DFT results

PBEsol predicts that FeCoPtNi (P2/m) has a density of states N(E) averaged over approximately E_F ± 0.4 eV of 0.977 states/eV per atom, a spin polarization around the Fermi energy of -48.16 % and a largest atomic spin magnetic moment of 2.848 μB.
HSE06 gives the (11-20) surface of Al3P2As (P3m1) (3.9 Å film) a calculated band-gap energy of 2.9 eV.